Calculated properties

With HSE06 hybrid DFT, we obtain for Al on Hf's site next to C on O's site in HfZrO4 (space group Pc) (an ordered alloy, in its lowest form at each charge) (remark: the pair may not be bound; the supercell may bias an open shell's anisotropy; its two charges lie on unlike sites or axes; a charge isn't stable at this strain; not checked against measurements) a (0/-3) charge transition level above the VBM at +2% biaxial strain in the (001) plane of 3.534 eV.
Calculations on an O vacancy complexed with substitutional Si on the La site in hexagonal lanthana (space group #164) (lowest-energy configuration for each charge state) with HSE06 hybrid DFT (remark: the supercell may bias an open shell's anisotropy; it may have changed its form; not checked against measurements) yield a (+3/+2) charge transition level above the VBM at +2% biaxial strain in the (001) plane of 3.658 eV.